DFT results

DFT-PBEsol run on Cs2TlAlCl6 (Fm-3m), (111)-plane biaxial strain: +0.75% (remark: doubtful) finished: electron effective mass m* = 0.43 m0
DFT (r2SCAN) run on Nb4Cu3 (P6/mmm) finished: a-axis lattice constant = 4.943 Å, lattice constant c = 5.026 Å, theoretical density = 8.778 g/cm³, nearest-neighbor distance averaged over all atoms = 2.564 Å